- monoclinic Rb2Se5 (C2/m), neutral vacant Rb site (Va_Rb), 28-atom cell, Se-rich: PET-OMat-S+D3(BJ) (machine-learned potential) defect formation energy 0.52 eV
- AlCaSiZn2, thin film exposing the (100) face, about 12 Å thick ({100} on the underlying tetragonal axes), with Ba for the outermost Ca: vdW-DF-cx (remark: doubtful) density of states N(E) averaged over approximately E_F ± 0.2 eV 0.345 states/eV per atom